DFT results

| formula | system | method | remark | result |
|---|---|---|---|---|
| single gas-phase pair of neutral Ag and Pt atoms | for the lowest-energy unrestricted determinant found | scalar-relativistic CCSD(T) | unlike r2SCAN's | net number of unpaired spins (1.2 Å apart) 5 |
| single gas-phase pair of neutral Ge and Sn atoms | for the lowest-energy unrestricted determinant found | scalar-relativistic ωB97M-V | unlike r2SCAN's | net number of unpaired spins (0.4 Å apart) 2 |
| single gas-phase pair of neutral Mg and Sn atoms | for the lowest-energy unrestricted determinant found | scalar-relativistic LDA | unlike r2SCAN's | net number of unpaired spins (0.9 Å apart) 0.00 |
| single gas-phase pair of neutral Li and Na atoms | for the lowest-energy unrestricted determinant found | scalar-relativistic LDA | unlike r2SCAN's | net number of unpaired spins (0.07 Å apart) 0.00; net number of unpaired spins (0.2 Å apart) 0.00; net number of unpaired spins (0.25 Å apart) 0.00; net number of unpaired spins (0.4 Å apart) 0.00 |
| single gas-phase pair of neutral Te and Pb atoms | for the lowest-energy unrestricted determinant found | scalar-relativistic r2SCAN | spin-contaminated, so the true ground state's may differ | net number of unpaired spins (0.9 Å apart) 0.00 |
| single gas-phase pair of neutral K and Kr atoms | for the lowest-energy unrestricted determinant found | scalar-relativistic r2SCAN | - | net number of unpaired spins (1.2 Å apart) 1; net number of unpaired spins (1.3 Å apart) 1; net number of unpaired spins (1.4 Å apart) 1; net number of unpaired spins (1.5 Å apart) 1; net number of unpaired spins (1.6 Å apart) 1; net number of unpaired spins (1.8 Å apart) 1 |
| single gas-phase pair of neutral F and S atoms | for the lowest-energy unrestricted determinant found | scalar-relativistic r2SCAN | - | net number of unpaired spins (0.35 Å apart) 1; net number of unpaired spins (0.4 Å apart) 1; net number of unpaired spins (0.45 Å apart) 1; net number of unpaired spins (0.5 Å apart) 1; net number of unpaired spins (0.6 Å apart) 1; net number of unpaired spins (0.7 Å apart) 1 |
| single gas-phase pair of neutral B and V atoms | for the lowest-energy unrestricted determinant found | scalar-relativistic ωB97M-V | unlike r2SCAN's | net number of unpaired spins (0.4 Å apart) 2; net number of unpaired spins (0.45 Å apart) 2; net number of unpaired spins (0.5 Å apart) 2; net number of unpaired spins (0.6 Å apart) 2; net number of unpaired spins (0.7 Å apart) 2; net number of unpaired spins (0.8 Å apart) 2 |
| an isolated pair of neutral Ti and I atoms | lowest electronic state found, spin-unrestricted | scalar-relativistic r2SCAN | spin-contaminated, so the true ground state's may differ | net number of unpaired spins (0.25 Å apart) 1; net number of unpaired spins (0.3 Å apart) 1; net number of unpaired spins (0.35 Å apart) 1 |
| single gas-phase pair of neutral C and F atoms | for the lowest-energy unrestricted determinant found | scalar-relativistic CCSD(T) | unlike r2SCAN's | net number of unpaired spins (0.05 Å apart) 1; net number of unpaired spins (0.15 Å apart) 1 |
| single gas-phase pair of neutral F and Bi atoms | for the lowest-energy unrestricted determinant found | scalar-relativistic r2SCAN | spin-contaminated, so the true ground state's may differ | net number of unpaired spins (0.35 Å apart) 0.00 |
| single gas-phase pair of neutral Fe and Lu atoms | for the lowest-energy unrestricted determinant found | scalar-relativistic LDA | unlike r2SCAN's | net number of unpaired spins (0.3 Å apart) 1 |
| an isolated pair of neutral P and Fe atoms | lowest electronic state found, spin-unrestricted | scalar-relativistic CCSD(T) | unlike r2SCAN's | net number of unpaired spins (0.5 Å apart) 1; net number of unpaired spins (1.2 Å apart) 1; net number of unpaired spins (1.8 Å apart) 3 |
| single gas-phase pair of neutral O and Mg atoms | for the lowest-energy unrestricted determinant found | scalar-relativistic r2SCAN | spin-contaminated, so the true ground state's may differ | net number of unpaired spins (0.125 Å apart) 0.00; net number of unpaired spins (1 Å apart) 0.00; net number of unpaired spins (1.1 Å apart) 0.00; net number of unpaired spins (1.2 Å apart) 0.00; net number of unpaired spins (1.3 Å apart) 0.00; net number of unpaired spins (1.4 Å apart) 0.00 |
| an isolated pair of neutral V and Bi atoms | lowest electronic state found, spin-unrestricted | scalar-relativistic r2SCAN | - | net number of unpaired spins (0.3 Å apart) 2; net number of unpaired spins (0.35 Å apart) 0.00; net number of unpaired spins (0.4 Å apart) 0.00; net number of unpaired spins (0.45 Å apart) 0.00; net number of unpaired spins (0.6 Å apart) 0.00; net number of unpaired spins (0.7 Å apart) 0.00 |
| single gas-phase pair of neutral Xe and Au atoms | for the lowest-energy unrestricted determinant found | scalar-relativistic r2SCAN | - | net number of unpaired spins (0.4 Å apart) 3; net number of unpaired spins (0.45 Å apart) 3; net number of unpaired spins (0.5 Å apart) 3; net number of unpaired spins (0.6 Å apart) 3; net number of unpaired spins (0.7 Å apart) 3; net number of unpaired spins (0.8 Å apart) 3 |
| single gas-phase pair of neutral F and Ba atoms | for the lowest-energy unrestricted determinant found | scalar-relativistic r2SCAN | - | net number of unpaired spins (0.5 Å apart) 3; net number of unpaired spins (0.6 Å apart) 1; net number of unpaired spins (0.7 Å apart) 1; net number of unpaired spins (0.8 Å apart) 1; net number of unpaired spins (0.9 Å apart) 1; net number of unpaired spins (1 Å apart) 1 |
| single gas-phase pair of neutral H and As atoms | for the lowest-energy unrestricted determinant found | scalar-relativistic r2SCAN | - | net number of unpaired spins (0.25 Å apart) 2; net number of unpaired spins (0.3 Å apart) 2; net number of unpaired spins (0.35 Å apart) 2; net number of unpaired spins (0.4 Å apart) 2; net number of unpaired spins (0.45 Å apart) 2; net number of unpaired spins (0.5 Å apart) 2 |
| isolated neutral Ni–Ni diatomic system | for the lowest-energy unrestricted determinant found | scalar-relativistic r2SCAN | - | net number of unpaired spins (0.25 Å apart) 4; net number of unpaired spins (0.4 Å apart) 2; net number of unpaired spins (0.45 Å apart) 0.00; net number of unpaired spins (0.5 Å apart) 2; net number of unpaired spins (0.6 Å apart) 2; net number of unpaired spins (0.7 Å apart) 2 |
| single gas-phase pair of neutral Nb and La atoms | for the lowest-energy unrestricted determinant found | scalar-relativistic PBE0 | unlike r2SCAN's | net number of unpaired spins (1.4 Å apart) 2; net number of unpaired spins (1.5 Å apart) 2; net number of unpaired spins (1.6 Å apart) 2; net number of unpaired spins (1.8 Å apart) 2; net number of unpaired spins (2 Å apart) 2 |
| single gas-phase pair of neutral Cr and Au atoms | for the lowest-energy unrestricted determinant found | scalar-relativistic LDA | unlike r2SCAN's | net number of unpaired spins (0.4 Å apart) 1; net number of unpaired spins (0.6 Å apart) 1 |
| single gas-phase pair of neutral Se and Xe atoms | for the lowest-energy unrestricted determinant found | scalar-relativistic Hartree-Fock | unlike r2SCAN's | net number of unpaired spins (0.35 Å apart) 2; net number of unpaired spins (0.45 Å apart) 2; net number of unpaired spins (0.5 Å apart) 6; net number of unpaired spins (0.7 Å apart) 4; net number of unpaired spins (2.6 Å apart) 2 |
| single gas-phase pair of neutral He and Mn atoms | for the lowest-energy unrestricted determinant found | scalar-relativistic Hartree-Fock | unlike r2SCAN's | net number of unpaired spins (0.25 Å apart) 1; net number of unpaired spins (0.3 Å apart) 1; net number of unpaired spins (0.35 Å apart) 3; net number of unpaired spins (0.7 Å apart) 3; net number of unpaired spins (1 Å apart) 5; net number of unpaired spins (1.1 Å apart) 5 |
| an isolated pair of neutral He and Ti atoms | lowest electronic state found, spin-unrestricted | scalar-relativistic MP2 | unlike r2SCAN's | net number of unpaired spins (0.25 Å apart) 2; net number of unpaired spins (0.3 Å apart) 2; net number of unpaired spins (0.35 Å apart) 2; net number of unpaired spins (1.1 Å apart) 2; net number of unpaired spins (1.2 Å apart) 2; net number of unpaired spins (1.3 Å apart) 2 |